When an In atom (bonded to 5 O at 2.07 to 2.29 Å) (the higher in coupling of 2 such) in a-In-Ga-O (cation ratio In:Ga = 3:1) (no defects, quench #2) is calculated with LAK on r2SCAN geometries (remark: such values missed their lab check, which had only other elements; a learned potential made the glass), the quadrupole coupling C_Q of ¹¹⁵In is 225 MHz. When an In atom (bonded to 5 O; to 6 O without the defect; 2.19 Å from the defect) at an O vacancy (charge +2; the missing O was bonded to 3 In and 1 Zn; nearest metals Zn at 1.7 Å, In at 2.2 Å, In at 2.3 Å, Ga at 3.1 Å and Ga at 3.3 Å) in a-InGaZnO₄ is calculated with LAK on r2SCAN geometries (remark: such values missed their lab check, which had only other elements; a learned potential made the glass; includes a lasting rearrangement of the glass; the sign means little, as η is near 1), the quadrupole coupling C_Q of ¹¹⁵In is 226 MHz.